Computed values

Compound; Space group; Case; Method; Remark; Highest-frequency Γ mode without LO–TO splitting [cm⁻¹]
Ba2ScBiO6; R-3; under biaxial strain of -1% in the (0001) plane; SevenNet-0 (machine-learned potential); "doubtful; without LO-TO splitting"; 664